Q: What does r2SCAN give for GaMnSm$_{3}$S$_{7}$ [P6$_{3}$] (remark: 4f moments left out)?
A: The total magnetic moment per atom is 0.00 μ_B/atom.

Task: estimate the PBEsol result for scheelite-type ZnCaF$_{4}$.
Answer: total magnetic moment per atom 0.00 μ_B/atom

Task: estimate the r2SCAN result for LuLiSe$_{2}$ [R$\bar{3}$m].
Answer: total magnetic moment per atom 0.00 μ_B/atom

Task: estimate the r2SCANh result for SbB3O6 [C2].
Answer: total magnetic moment per atom 0.00 μ_B/atom

Task: estimate the r2SCAN result for Zn$_{4}$La [Cmcm].
Answer: total magnetic moment per atom 0.00 μ_B/atom

Task: estimate the r2SCAN+rVV10 result for NdLiOTe [P4/nmm] (remark: 4f moments left out).
Answer: total magnetic moment per atom 0.00 μ_B/atom

Q: What does r2SCAN give for In$_{2}$Ti$_{3}$ [P4/m]?
A: The total magnetic moment per atom is 0.00 μ_B/atom.

Task: estimate the r2SCAN result for CuAgZn2 [P4/mmm].
Answer: total magnetic moment per atom 0.00 μ_B/atom

Task: estimate the r2SCAN+rVV10 result for Ta$_{2}$HfTe$_{6}$ [C2/m].
Answer: total magnetic moment per atom 0.00 μ_B/atom

Q: What does r2SCAN+rVV10 give for ZnBaSbH [P4/nmm]?
A: The total magnetic moment per atom is 0.00 μ_B/atom.

Q: What does r2SCAN give for tungsten digermanide (WGe$_{2}$) [Pnma]?
A: The total magnetic moment per atom is 0.00 μ_B/atom.

Q: What does r2SCAN+rVV10 give for Rb2GeF6 [P63mc]?
A: The total magnetic moment per atom is 0.00 μ_B/atom.

Q: What does r2SCAN give for Ir$_{5}$La$_{8}$Ba [I4/m]?
A: The total magnetic moment per atom is 0.00 μ_B/atom.

Q: What does PBEsol give for Ca3Ni4Si4 [Immm]?
A: The total magnetic moment per atom is 0.00 μ_B/atom.

Task: estimate the r2SCAN+rVV10 result for Cd4TeSeS2 [I-4].
Answer: total magnetic moment per atom 0.00 μ_B/atom

Q: What does r2SCAN give for hcp dysprosium (remark: 4f moments left out; the magnetic order is undecided)?
A: The total magnetic moment per atom is 0.60 μ_B/atom.
Measurements on it find a saturation moment per atom of 10.33 μB.